{"formula": "In-Ga-O in the amorphous phase (In:Ga at. ratio 1:5)", "case": "Ga atom (bonded to 5 O at 1.85 to 2.32 Å), non-defective cell, melt-quench realization 5", "xc": "HSE06 on r2SCAN geometries", "remark": "such values missed their lab check; a learned potential made the glass", "quadrupole interaction constant C_Q of the ⁷¹Ga nucleus [MHz]": -30.6}
{"formula": "Ga-Zn-O in the amorphous phase (Ga:Zn at. ratio 2:1)", "case": "Ga atom (bonded to 4 O; 3.13 Å from the defect) at an O vacancy holding two H (charge 0; as two H on metals; the missing O was bonded to 2 Ga and 1 Zn; nearest metals Ga at 1.7 Å, Ga at 1.9 Å, Zn at 2.0 Å, Zn at 3.0 Å and Ga at 3.1 Å)", "xc": "HSE06 on r2SCAN geometries", "remark": "such values missed their lab check; a learned potential made the glass; the sign means little, as η is near 1", "quadrupole interaction constant C_Q of the ⁷¹Ga nucleus [MHz]": -13.2}
{"formula": "amorphous InGaZnO4 (cooled at 3 K/ps)", "case": "Ga atom (bonded to 4 O; to 5 O without the defect; 3.20 Å from the defect) at an O vacancy holding one H (charge -1; as H on metal; the missing O was bonded to 1 In, 1 Ga and 2 Zn; nearest metals Zn at 1.3 Å, Ga at 1.9 Å, Zn at 1.9 Å, In at 2.6 Å and Ga at 3.2 Å)", "xc": "HSE06 on r2SCAN geometries", "remark": "such values missed their lab check; a learned potential made the glass; it may ionize in a larger cell; metals trap two of the electrons, and in HSE06 such forms are almost never as stable as charge +1", "quadrupole interaction constant C_Q of the ⁷¹Ga nucleus [MHz]": -18.0}
{"formula": "amorphous oxide with a metal composition of In:Ga:Zn = 1:1:2", "case": "Ga atom (bonded to 4 O; 3.59 Å from the defect) at interstitial H (charge -1; as H on metal; nearest metals Zn at 1.7 Å, In at 2.0 Å, In at 2.8 Å, Zn at 3.1 Å and Ga at 3.4 Å)", "xc": "LAK on r2SCAN geometries", "remark": "such values missed their lab check; a learned potential made the glass; usually not the lowest form at this charge", "quadrupole interaction constant C_Q of the ⁷¹Ga nucleus [MHz]": -17.7}